DFT (r2SCAN) gives CoMnSe2 in I-42d a formation enthalpy of -0.62 eV/atom.
DFT (r2SCAN) gives Mn5Ni2GaSn in P3m1, no. 156 a misfit strain for the best simple symmetry-preserving match to Co(0001) of 0.0 %.
DFT (r2SCAN) predicts that Cr2O in C222 has a mean atomic volume of 11.9 A^3/atom.
DFT (r2SCAN) gives Co2O(PO4) in I41/amd a lattice mismatch strain on Fe(001) (best symmetry-preserving match) of 7.5 %, an area of the smallest cell lattice-matched to iron (001) to within 2% of 140 Å², a misfit strain for the best simple symmetry-preserving match to Fe(001) of 7.5 % and a misfit strain for the best simple lattice match to Fe(001) of 7.5 %.
DFT (r2SCAN) predicts that Mn6Co4Ga2Al3 in I4/mmm has a calculated energy band gap of 0.00 eV.
DFT (r2SCAN) gives Ba3Al2F12 in P-4m2, no. 115 a calculated direct gap Eg^dir of 8.26 eV.
DFT (r2SCAN) predicts that NdMnSiF in P4/nmm has a mean atomic volume of 17.4 A^3/atom.
DFT (r2SCAN) gives CaYMn2Si2 in P4mm, no. 99 a largest site-resolved magnetic moment of 3.63 μ_B, a volume magnetization μ0M of 0.00 T, a magnitude of the spin polarisation P at the Fermi energy of 0.0 % and a magnetic energy difference ΔE = E_other − EFM (lowest-energy other order) of -214 meV per magnetic atom.
DFT (PBE) predicts that Mn5Ni8Cu3Ga4 in I4mm, no. 107 has a ρ of 8.23 g/cm³, an energy relative to the most stable decomposition products of 29 meV per atom, a cohesive energy (E_coh) of 4.13 eV/atom and a DOS at EF of 0.47 per eV per atom.
DFT (r2SCAN) gives Mo3Mn4P4 in Amm2, no. 38 a ρ of 6.88 g/cm³, an energy relative to the most stable decomposition products of 47 meV per atom, a cohesive energy (E_coh) of 4.45 eV/atom and a DOS at EF of 0.46 per eV per atom.
DFT (r2SCAN) gives MnFe4Co5 in P4/m a misfit strain for the best simple symmetry-preserving match to MgAl2O4(001) of 10.2 %.
DFT (r2SCAN) predicts that Y4Zn2As2O5 in R-3m has a ρ of 5.82 g/cm³, an energy relative to the most stable decomposition products of 60 meV per atom and a cohesive energy (E_coh) of 5.70 eV/atom.